Computed values

thermal ALD of Mo on Mo(321) using bis(ethylbenzene)molybdenum followed by H2, doses: 10 Pa for 2 s then 100 Pa for 10 s, with 5 s purges, PhEt: ethylbenzene by a mean-field microkinetic model on optB88-vdW//rev-vdW-DF2 (worse than guessing on published processes) (remark: this model missed its lab check; every site acts as a step edge in the model; the precursor already loosens a ligand as it lands; the model has no sink for the precursor's carbon, so any that stays limits growth; saturation is unsure, as dense layers rebuild the surface; no growth of Mo, with solid C favoured; that may be false, as this functional puts deposition too far uphill; the precursor alone deposits more if its residues can form a compound) -> net Mo growth per cycle (400 °C) 0.00 atoms/nm²
single Sn adatom at a square-microfacet (A-type) step on the Os(0001) surface by transition-state theory on PBEsol with r2SCAN+rVV10's prefactor (remark: the same calculation in r2SCAN+rVV10 missed its lab check on barriers) -> rate per path of descending the step by a hop (25 °C) 4.3e+10 s⁻¹
Mo-substituted ZnO (P63mc, Zn-site dopant fraction 6.25%, dopant concentration 2.6×10²¹ cm⁻³), dopants neutral and periodically arranged, cell fixed at undoped r2SCAN, Wyckoff site symmetry m, no SOC by TASK on r2SCAN geometries (remark: not checked against measurements; another form is close in energy, and other methods may prefer it; the band is ill-defined, so it's taken as rigid; the Fermi level is uncertain; dopant states pin the Fermi level, so the carrier count is an estimate) -> Fermi level above the conduction band edge 1.490 eV
C1 Mo1 (space group P-6m2), rhodium diffusion via vacancies, on the Mo sublattice, in a pair with one Mo vacancy by optB86b-vdW on r2SCAN geometries (remark: not checked against measurements) -> solute-vacancy binding energy (positive if they attract) 0.48 eV
(2×1)-reconstructed Ge(100) surface with each dimer atom capped by a single H, those unreacted Ge-H bonds that were held in place (7 per cell) around the step Ge-H* + SiMe3(NMe2) → Ge-SiMe3* + HNMe2, simulation cell of 1.3 nm² by finite-field PBEsol (remark: not checked against measurements; each bond is taken as a local mode) -> summed infrared intensity of their stretches (before the step, field normal to the surface) 176 km/mol
bare α-Al2O3 (1-102) substrate, N atom (bonded to 2 C, and to Al of the surface) of intact adsorbed pyridine, adsorption density 0.82 nm⁻² by r2SCAN ΔSCF on r2SCAN+rVV10 geometries -> core-level N 1s binding energy (from the vacuum level of the adsorbate-free surface, calibrated to one measured line) 405.58 eV
B-Nb2O5 (space group C2/c), platinum dopant on a niobium site (Pt_Nb) by HSE06 hybrid DFT -> emission width at 300 K (electron capture at charge 0) 0.71 eV
Cu(dmap)2 adsorbed on Al-terminated θ-CuAl2(001) precovered with 5.5 C2H5 per nm², 1.83 nm² cell, dmap: 1-dimethylamino-2-propoxide by rev-vdW-DF2 (remark: this method missed its lab check on clean surfaces; the surface itself rearranges; the layer rearranges into a higher form than its reference, and a lower one may exist; an adsorbed state may be short-lived; it may split as it lands; a bond is so stretched that an adsorbate may be little more than its pieces; the clean surface was searched harder than the layer) -> change in adsorption energy from the clean surface (positive if weaker) 3.87 eV
hydroxylated (0001) surface of hexagonal La2O3 with 10.0 OH groups per square nanometer, band of the bend of OH bonded to three La (the lower in wavenumber of 2 such; 5 modes per cell) at the reacting site after the step O-H* + MoO2Cl2 → O-MoO2Cl* + HCl, simulation cell of 1.2 nm² by rev-vdW-DF2 (remark: such values missed their lab check in r2SCAN+rVV10; one of several forms of this termination; the product may have lower forms) -> harmonic wavenumber (intensity-weighted mean) 505 cm-1
Si monovacancy near the interface between Si3N4 and Si(111), 0.7 Å deep in the Si from interface 1, site with 1 N and 3 Si bonds by TASK (remark: one site in one model; a nearby site is lower; a lower state of another sort isn't counted; the same calculation in HSE06 missed its lab check) -> transition level above valence band of Si (0/-1) 0.59 eV
Ga-N bond breaking by HF(aq) in GaN modeled as a Ga(NH2)2(NH3)-NHGa(NH2)2(NH3) cluster, explicit solvation by 3 further H2O, 1 mol dm⁻³ etchant, mechanism in which the metal first coordinates the new ligand by ωB97M-V/SMD//B3LYP-D4 (remark: this method missed its lab check; includes the metal's uptake of water; the metal may hold too few waters; forms with a further bridge, which can be much lower, were left out) -> electronic energy of the reactant complex relative to the separated reactants -262.5 kJ/mol, electronic energy of the first transition state relative to the separated reactants (Ga-F forms) -221.3 kJ/mol, electronic energy of the intermediate relative to the separated reactants (with the bond whole and a new group other than water on the metal) -231.9 kJ/mol, electronic energy of the second transition state relative to the separated reactants (Ga-N breaks) -191.9 kJ/mol, electronic energy of the product complex relative to the separated reactants -242.2 kJ/mol
V_O defect in the interface region of a-Al2O3 on a-SiO2, 0.9 Å into the amorphous SiO2 from interface 1, total charge 0, reaction: Si-Si + H2O → Si-OH + H-Si by HISS (remark: one path at one site in one model; an end point may not be fully relaxed; more than one step, with one saddle converged; the path dips below its end; the products have a lower arrangement; not checked against measurements) -> reverse barrier 1.48 eV
wurtzite ZnO, nitrogen–copper defect pair (N_O–Cu_Zn), charge -1, C3v symmetry, local vibrational mode: the highest of 2, 2-fold degenerate by r2SCAN meta-GGA (remark: its lab check passed, but had no case like this; may lie within the host's longitudinal optical band) -> harmonic wavenumber 617 cm-1, harmonic wavenumber (¹⁵N in place of ¹⁴N at the defect's N) 601 cm-1
gaseous V(SMe)4⁺, cation of: tetrakis(methanethiolato)vanadium by ωB97M-V//ωB97X-D3(BJ) -> ground-state spin multiplicity 1
amorphous mixed oxide of indium, gallium and zinc in the atomic proportions 2:1:2, O atom (bonded to 1 In and 3 Zn; 2.68 Å from the defect) at an O vacancy holding one H (charge +1; as H on metal; the missing O was bonded to 1 In and 3 Zn; nearest metals Zn at 1.9 Å, Zn at 2.3 Å, Zn at 2.5 Å, In at 2.8 Å and Zn at 3.8 Å) by LAK on r2SCAN geometries (remark: such values missed their lab check; a learned potential made the glass) -> quadrupole coupling C_Q of ¹⁷O 2.70 MHz
bare Rh(111), band of the rock of CH3 bonded to In (the highest in wavenumber of 3 such; one mode per cell) at the reacting site after the step InMe3 → InMe2* + Me*, 1.0 nm² cell by rev-vdW-DF2 (remark: such values missed their lab check in r2SCAN+rVV10; the product may have lower forms) -> harmonic wavenumber 697 cm-1